First-principles data

[HSE06 ΔSCF on r2SCAN+rVV10 geometries] hydroxylated monoclinic HfO2(-111), with 2.3 terminal OH and 2.3 bridging OH per nm², F atom (bonded to S; one of 5 alike) of intact adsorbed SF6, coverage 0.76 per nm² (remark: not checked against measurements; less sure, as electrons probably drifted into a level that the hole pulls down): core-level F 1s binding-energy shift (relative to F bonded to S in gaseous SF6) = -0.75 eV
[HSE06 ΔSCF on r2SCAN+rVV10 geometries] hydroxylated α-Al2O3(0001) (15.3 bridging OH/nm²), F atom (bonded to Sn; accepting 2 H bonds from O; one of 2 alike) of intact adsorbed SnF4, surface coverage 0.73 nm⁻² (remark: not checked against measurements; at best metastable, as a reacted form is lower; a bond of the surface opens): core-level F 1s binding-energy shift (relative to F bonded to Sn in gaseous SnF4) = -4.60 eV
[PBEsol ΔSCF on r2SCAN+rVV10 geometries] a-SiO2 functionalized with OH at 4.1 groups/nm², F atom (bonded to Si) of intact adsorbed SiF2, surface coverage 0.69 nm⁻² (remark: not checked against measurements; one small patch, and a learned potential made the glass; the surface is metastable, as it has a lower form; at best metastable, as a reacted form is lower): core-level F 1s binding-energy shift (relative to F bonded to Si in gaseous SiF2) = -2.02 eV